Within RPBE, Al3Sc in Pm-3m (L12 structure, P = 8 GPa held constant, [100] uniaxial tension, other stresses relaxed, stress and strain zeroed at the hydrostatic state) is found to have a true axial stress σt under 15% tensile strain of 18.3 GPa.

Gold replacing gallium in zinc blende GaAs (charge 0, spin 1, about C3v symmetry, nucleus: Ga with 4 As at 2.45 to 2.47 Å, 3.99 Å from the atom with the most spin, mean of 6 alike) was studied in HSE06 (remark: the ground state is unsure; sensitive to the k-mesh; the isotropic part lacks core polarization), where its ⁶⁹Ga isotropic hyperfine coupling equals -8.09 MHz and its ⁶⁹Ga anisotropic hyperfine parameter b (A∥ = a + 2b) equals 2.90 MHz.